First-principles data

Calculations on the gas-phase ligand-exchange reaction RuHCl3 + BH3 → RuH2Cl2 + BH2Cl with ωB97X-D3(BJ) (remark: a ground state's spin is unsure) yield a ΔS_r(T = 298 K, P = 1 bar) of 27.4 J/(mol K) and a ZPE contribution to the enthalpy of reaction of 0.3 kJ mol⁻¹.
Calculations on Ni_i in amorphous Al2SiO5 (averaged over cells with only the lowest-energy site of each counted) with r2SCAN+rVV10 on r2SCAN geometries (remark: not checked against measurements; a learned potential made the glass) yield a (+2/+1) thermodynamic transition level above the valence band edge of 1.97 eV, a (+1/0) thermodynamic transition level above the valence band edge of 3.14 eV and a (0/−1) thermodynamic transition level above the valence band edge of 3.48 eV.